r2SCAN meta-GGA run on calcium gold germanide Ca₂Au₆Ge₃ in P-62m, hexagonal finished: atomic volume = 20.7 Å^3/atom
r2SCAN meta-GGA run on Ti3WB4 in Pm finished: atomic volume = 10.4 Å^3/atom
r2SCAN meta-GGA run on scandium manganese gallium germanide ScMn₆Ga₂Ge₄ in P-6m2, hexagonal finished: atomic volume = 14.9 Å^3/atom
r2SCAN meta-GGA run on cesium rubidium americium fluoride Cs₂RbAmF₆ in R-3m, rhombohedral finished: net magnetization = 0.29 T
r2SCAN+U run on erbium cobaltate perovskite finished: stiffness matrix element C11 = 355 GPa, stiffness matrix element C12 = 148 GPa, stiffness matrix element C13 = 192 GPa, stiffness matrix element C22 = 419 GPa, stiffness matrix element C23 = 135 GPa, stiffness matrix element C33 = 339 GPa
r2SCAN meta-GGA run on Li₅SbS₄ in Immm, orthorhombic finished: atomic volume = 18.6 Å^3/atom
HSE06 hybrid DFT run on Ba₃GeP₄ in Pnma, orthorhombic finished: calculated lowest direct bandgap = 1.27 eV, calculated band gap in the presence of spin-orbit coupling = 1.15 eV
r2SCAN meta-GGA run on CrN in Immm finished: magnetization M = 0.00 μB/atom
r2SCAN meta-GGA run on ZrCuAu in P-6m2 finished: shortest Cu–Au bond length = 2.59 Å, nearest-neighbour Zr–Zr distance = 2.92 Å
r2SCAN+U run on MgV₄O₄(PO₄)₄ in P-1, triclinic finished: heat of formation = -2.46 eV per atom
r2SCAN meta-GGA run on Sr-Cu-In compound SrCuIn₅ in P4/mmm, tetragonal finished: colour parameter L* = 90, colour parameter a* = -1, b* value = 3, C* (CIELAB color) = 3
r2SCAN meta-GGA run on hafnium niobium tin carbide HfNbSnC in P6₃mc, hexagonal finished: unscreened Drude plasma energy = 5.01 eV, smallest eigenvalue of the unscreened plasma frequency tensor = 3.20 eV, lowest bulk plasmon energy = 17.35 eV, percentage of solar radiation absorbed by an opaque slab = 44 %, visible light transmission (VLT) through a 10 nm film = 27 %, width of the hyperbolic frequency range = 0.00 eV
r2SCAN meta-GGA run on Pr-Mg-Sn compound PrMgSn in Pnma, orthorhombic finished: stiffness matrix element C44 = 41.6 GPa, stiffness matrix element C55 = 36.5 GPa, stiffness matrix element C66 = 51.7 GPa
r2SCAN meta-GGA run on LaNb2Ru2 in I4/mmm finished: absorptive part of the interband relative permittivity at 3 eV = 23, absorptive part of the interband relative permittivity at 5 eV = 13
r2SCAN meta-GGA run on potassium sodium zinc fluoride K₄NaZn₃F₁₂ in Im-3m, cubic finished: reflectance (λ = 450 nm) = 5 %, reflectance (λ = 550 nm) = 3 %, reflectance (λ = 633 nm) = 2 %, reflectance (λ = 650 nm) = 1 %
r2SCAN meta-GGA run on La4PdAgAu2 in R-3m finished: La 5d electron count per atom (filled states) = 2.2, occupied La 5d band centre relative to EF = -2.14 eV, La 4f electron count per atom (filled states) = 0.2, occupied La 4f band centre relative to EF = -1.94 eV, Pd 4d electron count per atom (filled states) = 9.2, occupied Pd 4d band centre relative to EF = -3.22 eV
r2SCAN+SOC run on Ba₂Ti₆O₁₁N₂ in Cm, monoclinic finished: Eg (r2SCAN+SOC) = 2.52 eV
r2SCAN meta-GGA run on Bi12RuO20 in I23 finished: O 2p electron count per atom (filled states) = 5.0, occupied O 2p band center relative to the valence band maximum = -4.26 eV
r2SCAN meta-GGA run on tin rhenium fluoride SnReF₆ in Fm-3m, cubic finished: mean Bader charge on tin atoms = 1.78 e, mean Bader charge on rhenium atoms = 2.56 e, mean Bader charge on fluorine atoms = -0.72 e
r2SCAN+rVV10 shifted to the HSE06 gap run on C₄H₅O₂N₃ in P2₁, monoclinic finished: direct optical absorption onset E_onset at 1 μm⁻¹ = 4.74 eV, calculated E_onset − Eg = 0.00 eV, direct optical absorption onset E_onset at 10 μm⁻¹ = 5.13 eV, coefficient of direct absorption for 589 nm light = 0.00 per μm, ideal solar cell efficiency η (thickness L = 0.5 μm, direct absorption) = 0.0 %
r2SCAN meta-GGA run on lithium cerium zinc arsenide LiCeZnAs₂ in P3m1, trigonal finished: Ce 5d electron count per atom (filled states) = 1.9, Ce 4f electron count per atom (filled states) = 1.2, occupied Ce 4f band center relative to the valence band maximum = -0.20 eV, Zn 3d electron count per atom (filled states) = 10, occupied Zn 3d band center relative to the valence band maximum = -7.60 eV, As 4s electron count per atom (filled states) = 1.6
r2SCAN meta-GGA run on Cu₃O₂F₂ in P2₁/c, monoclinic finished: shortest Cu–O bond length = 1.89 Å, shortest Cu–F bond length = 1.96 Å
r2SCAN meta-GGA run on lithium scandium chloride LiSc₂Cl₆ in R3, rhombohedral finished: atomic volume = 23.1 Å^3/atom
r2SCAN meta-GGA run on Pd-Zr-Al compound Pd₂ZrAl in P4/mmm, tetragonal finished: Fermi-level density of states = 0.48 per eV per atom